Relaxed structures from a DFT study of C on O's site next to Fe on Ga's site in Ga2O3 (C2/m); on the Ga site with 6 O at a mean 2.00 Å and the O site with 3 Ga at a mean 1.87 Å

They can include metastable forms, forms that only their symmetry keeps from distorting, and reference structures, such as a clean host or a free molecule. Many lattices were held, and may come from another functional. Learned potentials proposed many of the starting structures, and made any amorphous part.

A supercell with the defect (1 C, 1 Fe, 67 Ga and 101 O atoms, charge +3, net moment 4 μB), relaxed in HSE06:
170
Lattice="-3.3507 -4.5598 -11.2842 -1.3888 -12.1593 5.641 -10.8679 6.0797 -5.6454" pbc="T T T"
Ga -13.515 1.526 -15.253
O -13.033 -4.566 -13.482
O -13.165 -1.521 -13.483
O -13.034 1.529 -13.494
Ga -10.145 -2.99 -12.917
Ga -10.128 0.094 -12.946
O -9.185 -4.534 -12.616
O -9.166 -1.456 -12.64
Ga -13.437 -6.061 -12.326
Ga -13.354 -3.067 -12.309
Ga -13.341 0.028 -12.322
O -5.378 -4.577 -11.67
O -11.475 0.015 -11.658
O -11.522 -6.066 -11.63
O -11.495 -3.034 -11.627
O -7.414 -6.11 -10.986
O -13.613 -7.593 -10.929
O -13.574 -4.563 -10.913
O -7.437 -3.068 -10.914
O -13.556 -1.52 -10.914
Ga -11.752 -7.591 -10.266
Ga -5.51 -6.077 -10.325
Ga -11.676 -10.622 -10.232
Ga -11.689 -4.576 -10.213
Ga -5.562 -3.077 -10.224
Ga -11.671 -1.546 -10.21
Ga -11.667 1.507 -10.248
O -9.837 -7.606 -9.926
O -3.619 -6.079 -9.928
O -9.756 -1.577 -9.881
O -9.749 1.472 -9.927
Ga -8.81 -9.09 -9.828
Ga -8.813 -6.122 -9.828
O -9.75 -4.598 -9.832
Ga -8.745 -3.077 -9.584
Ga -8.804 -0.058 -9.568
O -5.807 -7.609 -9.182
O -11.987 -12.125 -9.072
O -12.041 -9.101 -9.097
O -12.053 -6.098 -9.085
O -5.924 -4.616 -9.09
O -12.006 -3.076 -9.062
O -11.983 -0.015 -9.082
O -11.916 3.05 -9.111
O -5.919 -1.576 -9.046
O -8.137 -8.742 -8.019
O -8.141 -6.483 -8.017
O -8.326 -12.119 -7.808
O -8.327 -3.086 -7.793
O -8.308 -0.007 -7.816
C -7.675 -7.611 -7.597
Ga -5.023 -7.606 -7.552
Ga -5.455 -13.679 -7.308
Ga -5.482 -10.638 -7.326
Ga -11.578 -8.929 -7.34
Ga -11.576 -6.267 -7.332
Ga -5.474 -4.577 -7.315
Ga -11.543 -3.125 -7.295
Ga -5.444 -1.549 -7.273
Ga -11.53 -0.039 -7.309
Ga -11.514 3.024 -7.329
O -10.525 -10.491 -7.061
O -10.535 4.556 -7.055
O -4.487 -12.145 -7.019
O -4.403 -9.183 -6.995
O -4.398 -6.033 -6.99
O -10.541 -4.697 -7.048
O -4.47 -3.076 -7.003
O -10.566 -1.578 -7
O -10.545 1.496 -7.022
Ga -8.657 -13.71 -6.688
Ga -2.544 -3.044 -6.701
Ga -8.664 -1.5 -6.666
O -6.816 -7.61 -6.635
Ga -8.649 1.51 -6.639
Ga -8.725 -10.764 -6.507
Ga -8.739 -4.434 -6.499
Fe -9.665 -7.597 -6.096
O -6.788 -13.681 -5.993
O -6.837 -10.578 -6.021
O -12.896 -9.107 -6.017
O -12.911 -6.089 -6.021
O -6.839 -4.63 -6.022
O -6.787 -1.536 -5.978
O -6.765 1.524 -5.968
O -2.681 -4.559 -5.277
O -2.714 -1.531 -5.293
O -8.823 0.012 -5.254
O -8.794 3.057 -5.265
O -8.837 -12.201 -5.218
O -8.864 -9.188 -5.244
O -8.874 -6.005 -5.244
O -8.851 -2.997 -5.21
Ga -13.091 -7.603 -4.646
Ga -6.942 0.046 -4.554
Ga -6.9 3.066 -4.57
Ga -6.945 -12.242 -4.537
Ga -6.969 -9.243 -4.518
Ga -6.972 -5.959 -4.526
Ga -6.94 -2.956 -4.545
O -11.009 -7.601 -4.42
O -5.048 -15.212 -4.269
O -5.056 -12.159 -4.276
O -5.075 -9.12 -4.331
O -5.075 -6.086 -4.334
O -11.169 -4.512 -4.286
O -5.047 -3.041 -4.28
O -11.185 -1.479 -4.258
O -5.036 0.017 -4.262
O -11.14 1.531 -4.278
Ga -4.076 -13.684 -3.976
Ga -4.064 -10.637 -3.996
Ga -4.068 -7.604 -4.02
Ga -4.058 -4.57 -4.035
Ga -4.058 -1.512 -4.016
Ga -10.164 0.015 -3.959
Ga -10.135 3.046 -4.006
Ga -10.198 -9.198 -3.862
Ga -10.22 -5.996 -3.867
Ga -10.217 -2.986 -3.926
O -7.265 -7.596 -3.567
O -7.316 -10.705 -3.399
O -7.316 -4.489 -3.414
O -7.288 -1.47 -3.408
O -7.27 1.567 -3.402
O -3.593 -4.578 -2.269
O -3.571 -1.509 -2.254
O -3.597 -13.684 -2.213
O -3.622 -10.636 -2.224
O -9.669 -9.119 -2.153
O -3.619 -7.608 -2.245
O -9.682 -6.067 -2.162
O -9.725 -3.026 -2.177
O -3.569 1.522 -2.215
Ga -6.84 -7.591 -1.712
Ga -6.824 -10.662 -1.62
Ga -6.836 -4.522 -1.643
Ga -6.837 -1.483 -1.643
O -5.847 -12.185 -1.366
O -5.862 -9.113 -1.429
O -5.862 -6.065 -1.418
O -11.973 -4.558 -1.392
O -5.835 -3.01 -1.361
Ga -3.934 -12.159 -1.067
Ga -3.936 -9.12 -1.07
Ga -3.925 -6.092 -1.11
Ga -3.892 -3.043 -1.148
Ga -3.917 -0.002 -1.088
Ga -10.038 -7.588 -0.99
Ga -10.078 -4.541 -1.012
O -2.034 -9.137 -0.377
O -8.139 -7.576 -0.37
O -2.032 -6.085 -0.396
O -8.17 -4.548 -0.352
O -2.015 -3.05 -0.438
O -4.098 -10.641 0.347
O -4.092 -7.588 0.338
O -4.073 -4.545 0.281
O -10.218 -6.071 0.372
Ga -2.221 -10.628 1.027
Ga -2.218 -7.594 1.038
Ga -2.161 -4.584 0.95
O -6.385 -9.093 1.377
O -6.389 -6.059 1.419
Ga -5.424 -10.63 1.652
Ga -5.388 -7.585 1.682
O -2.461 -12.179 2.178
O -2.568 -9.111 2.199
O -2.586 -6.044 2.182
Ga -2.07 -12.17 3.968
